DFT results

## monoclinic Cr₃S₄, (201̄) surface
r2SCAN results
remark: on (20−1), next to Cr and S
kinetic barrier to dissociation of surface-bound H₂ with the r2SCAN meta-GGA: 1.18 eV
H₂ dissociation barrier starting from the gas-phase molecule at the r2SCAN level: 1.029 eV
dissociative chemisorption energy of H₂ with fragments on neighbouring sites at the r²SCAN level: 0.77 eV

## Y₂O₂(O₂) in C2/m
r2SCAN results
formation energy from the elements: -3.23 eV atom⁻¹

## ThNiSi in I4₁md, (112) surface
RPBE results
E_ads(H) from RPBE: -0.71 eV
E_ads(S) from RPBE: -2.57 eV
hydrogen adsorption energy minus sulfur adsorption energy calculated with the RPBE functional: 1.86 eV

## Mg3HgTe4 in P-43m, interstitial Ag
the study of a defect (r2SCAN+rVV10, against HSE06's band edges) results
defect formation energy at mid-gap under the most favorable growth conditions: 0.39 eV
midgap interstitial formation energy E_form relative to the elemental phase: 0.39 eV

## Zn₂SiO₄ in Pbca, Hᵢ
r2SCAN results
change in cell volume induced by one extra hydrogen atom: 9.1 Å^3
change in the cell's net magnetic moment due to a single hydrogen interstitial: 0.00 Bohr magnetons

## SrGe(PO₄)₂ in C2/c, Te(P)
the study of a defect in HSE06 (with r2SCAN's lattice and size correction) results
HSE06 donor ionization energy: 3.83 eV
defect acceptor charge transition level (CTL) relative to EV from the HSE06 hybrid functional: 3.26 eV
HSE06 depth of the defect's deepest level from the nearer band edge: 3.26 eV

## pyrochlore Cd₂Ir₂O₇
r2SCAN+rVV10 results
shear modulus μ: 87 GPa
Young modulus: 227 GPa

## Ba₅Ru₂O₉(O₂) in C2/c
r2SCAN results
cell volume per atom: 15.5 A^3/atom

## RuGe₂ in C2/m, (201̄) surface
RPBE results
work function Φ: 4.57 eV

## Ba₂Pb(AsO₄)₂ in R3̄m
r2SCAN results
cell volume per atom: 15.4 A^3/atom

## Li2ScIn2 in I4/mmm
r2SCAN, for its lowest face results
surface energy γ: 0.44 J/m²
WF: 2.75 eV

## Ru₁₁ReO₄₈ in P1
r2SCAN+rVV10 results
shear modulus μ: 11 GPa
Young modulus: 28 GPa

## Ca₅Si₂N₆ in C2/m, (111̄) surface
r2SCAN results
surface energy γ: 1.23 J/m²

## CdIn₄As₄S in R3m
r2SCAN results
bulk modulus K: 57 GPa

## ZrNbC₂ in R3̄m, (101̄4) surface
r2SCAN results
r2SCAN-calculated adsorption energy E_ads for CO: -0.813 eV

## cubic GeTe in Fm-3m
r2SCANh results
calculated energy band gap: 0.41 eV
experiment: GeTe (R3m): optical gap = 0.8 eV (crystalline, approximate absorption edge, probably Burstein-shifted above the true gap)